{"compound": "TaSSe", "system": "sheet", "method": "rev-vdW-DF2", "heat of formation [eV/atom]": -1.0}
{"compound": "YFeCuNi3", "space_group": "P-6m2", "method": "MACE-MPA-0 (machine-learned potential)", "heat of formation [eV/atom]": -0.2}